Simulation summary

r2SCAN+U predicts that BaFe2O12Se4 (space group P2/c) has a maximum spin moment within an atomic sphere of 4.02 Bohr magnetons and an energy difference E_non-AM − EAM between the most stable non-altermagnetic and altermagnetic orders of -4.8 meV per magnetic atom.
r2SCAN+rVV10 gives KMnPaSe4 (space group P21/m) a maximum spin moment within an atomic sphere of 3.96 Bohr magnetons.